Calculated properties

a-Si:H supercell of composition H12Si108 (hydrogen atomic fraction 10%), reaction Si-Si + H2 → Si-H + H-Si of one molecule with one Si-Si bond, representative site, bond length 2.36 Å, first shell of attacked Si: 4 Si, first shell of leaving Si: 4 Si at 88°, 102°, 111° to the bond by transition-state theory on r2SCAN+rVV10 (remark: not checked against measurements; a learned potential made the glass; other bonds change too; some cells of the glass have a lower form; no tunnelling or back reaction) → log10 of the reaction rate per bond in s⁻¹ at 400 °C, in equilibrium with the gas at 1 bar -7.9, log10 of the reaction rate per bond in s⁻¹ at 900 °C, in equilibrium with the gas at 1 bar -1.5